Computed values

Crystal; System; Method; Remark; Vertical ionization potential [eV]; Adiabatic ionization energy [eV]
gaseous Si(OMe)4; name: tetramethoxysilane; B2GP-PLYP-D3(BJ)//ωB97X-D3(BJ); not checked against measurements; 10.26; 9.60